DFT-PBE gives Sr3(AsO4)2 [R-3m] a volume of 14.4 Å³ per atom.